With r2SCAN+D3(BJ), we obtain for a sheet of HfPt4S2Se8 [Cm] (2 layers) (remark: doubtful) an ionization energy of 5.44 eV.
Calculations on tetragonal intermetallic Ti5RuFe4 [P4/mmm, no. 123] with MS-B86bl yield a mean density of states in a window of roughly ±0.4 eV centred on E_F of 0.294 states/eV per atom.
Calculations on an As_N center in orthorhombic Al2NP [Pmc21, no. 26] (sublattice concentration 1/16) with DFT (PBEsol) yield a substitutional energy of 2.30 eV.
Calculations on a Sb_Si center in orthorhombic iridium platinum silicide IrPtSi4 [Fddd, no. 70] (sublattice concentration 1/16) with DFT (PBEsol) yield a substitutional energy of 1.37 eV.
Calculations on Si substituting for Ga in Cu6ZnGa [P-6m2] (1 in 6) with PET-MAD-S 1.6 (machine-learned potential) yield a substitutional energy of 0.08 eV.
Calculations on the (100) surface of MoAlSb [I4mm] (3.4 Å film) with DFT (PBEsol) yield a vacuum work function of 4.28 eV.
Calculations on monoclinic CdGeBr4 [C2/m, no. 12] with GW (G0W0 from r2SCAN) yield a calculated E_gap of 3.77 eV.
With PBEsol+DMFT, we obtain for a (100) slab of tetragonal intermetallic SrRhNiGa2 [I-4m2, no. 119] (thickness t = 6.2 Å) a largest long-lived d-shell local moment in the paramagnetic state of 0.084 Bohr magnetons, a largest equal-time local magnetic moment of any d shell of 1.143 Bohr magnetons and a mass enhancement factor of 1.144.
With r2SCAN+D3(BJ), we obtain for a two-dimensional structure of rhombohedral barium bismuth oxide BaBi2O4 [R-3m, no. 166] (1-layer) an electron band mass of 1.95 m0.
Calculations on a Bi_Mg center in tetragonal magnesium cadmium zinc telluride Mg2CdZn2Te5 [I-4m2, no. 119] (sublattice concentration 1/6) with optB86b-vdW (remark: doubtful: the cells may differ in a second way, such as a distortion that only some of them made, so their differences needn't come from the stated change) yield a calculated maximum gap around the Fermi energy of 0.914 eV and a calculated HOMO-LUMO energy gap ΔE_HL of 0.000 eV.
With r2SCAN+D3(BJ), we obtain for a two-dimensional structure of monoclinic InGa3Te2Se2 [Cm, no. 8] (2 layers thick) a hole effective mass m_h* harmonically averaged over directions of 0.227 m0.
Calculations on a (010) slab of monoclinic intermetallic TiAg2Cu3Al4 [Cm, no. 8] (thickness t = 6.2 Å) with HSE06 hybrid DFT yield a calculated E_gap of 0.00 eV.